Simulation summary

tetragonal Mg2BaSi2 (I4/mmm, no. 139) / DFT-r2SCAN / shortest Si–Si bond length: 2.48 angstrom / closest Mg–Si contact distance: 2.78 angstrom / closest Ba–Si contact distance: 3.51 angstrom
orthorhombic SnAg2Te2Se (Cmc21, no. 36) / r²SCAN+rVV10 with HSE06 band edges / p-type pinning energy E_pin(p) − E_VBM: -0.17 eV
rhombohedral PdNiF6 (R-3, no. 148) / r²SCAN+U / distance to the convex hull: 0.0 meV atom⁻¹ / ρ: 4.94 g/cm³
Gd5In3O (I4/mcm), (101) surface, ending in Gd over InO / DFT-r2SCAN / WF: 2.95 eV
cubic SnCa6O8 (Fm-3m, no. 225), v_O, atomic position 24e: 0.22, 0, 0 / r²SCAN with HSE06 band edges (remark: further charges may be stable) / E(2+/1+) - E_VBM: 2.46 eV / E_CBM - E(2+/1+): 2.45 eV / E(1+/0) - E_VBM: 2.92 eV / E_CBM - E(1+/0): 1.98 eV
orthorhombic RuZr3O (Cmcm, no. 63), (001)-oriented surface, outermost layer half a layer of O, subsurface Zr / DFT-r2SCAN / average surface stress (f_xx + f_yy)/2 (positive in tension): -0.6 N/m
cubic In2O3, nearest-neighbor Sn_In–v_In pair / DFT-HSE06 / complex binding energy (positive means attraction) for n-type limit, E_F = E_c: 1.21 eV / complex binding energy (positive means attraction) for neutral pair from neutral constituents: 1.14 eV
monoclinic V2O5 (C2/m, no. 12), Va_V / r²SCAN+rVV10 with HSE06 band edges (remark: further charges may be stable) / E(1+/1-) - E_VBM: 1.13 eV / E_CBM - E(1+/1-): 2.01 eV / E(1-/2-) - E_VBM: 2.52 eV / E_CBM - E(1-/2-): 0.62 eV / E(2-/5-) - E_VBM: 3.10 eV / E_CBM - E(2-/5-): 0.03 eV
triclinic Sb8Se9S3 (P-1, no. 2), v_S, Wyckoff position 2i (0.18, 0.94, 0.12), at the chemical potential limit that most favours the defect / r²SCAN+rVV10 with HSE06 band edges (remark: further charges may be stable) / ΔH_f (E_F = E_VBM + E_g/2): 0.92 eV
ZnxNi1−xCr2O4 (x = 0.75) (Fd-3m, no. 227), disordered solid solution / r²SCAN+U / heat of formation: -2.20 eV per atom
monoclinic SnPO3F (P21/c, no. 14), Sn_i / DD-RSH-CAM / E(4+/2+) - E_VBM: 1.51 eV / E_CBM - E(4+/2+): 4.38 eV / E(2+/0) - E_VBM: 3.22 eV / E_CBM - E(2+/0): 2.67 eV / E(0/1-) - E_VBM: 3.93 eV / E_CBM - E(0/1-): 1.95 eV
SrCaSn (Pnma), interstitial Sn, in the growth that favours it most / r²SCAN with HSE06 band edges / formation energy at the VBM for charge state +4: 2.57 eV / formation energy at the VBM for charge state +3: 1.99 eV / formation energy at the VBM for charge state +2: 1.69 eV / formation energy at the VBM for charge state +1: 1.71 eV / formation energy at the VBM for charge state 0: 2.11 eV / formation energy at the VBM for charge state -1: 2.69 eV